Simulation summary

Crystal	Symmetry	Method	Exfoliation energy E<sub>exf</sub> with the layer frozen at its bulk geometry [meV/Å^2]	Interlayer spacing in the crystal [angstrom]	Minimum interatomic separation between neighbouring layers [angstrom]
monoclinic NaH<sub>2</sub>AsO<sub>4</sub>·H<sub>2</sub>O	P2<sub>1</sub>/m	r2SCAN+rVV10	146.1	5.35	1.57
monoclinic CaZnTe<sub>2</sub>O<sub>6</sub>	C2/c	r2SCAN+rVV10	26.8	6.82	2.79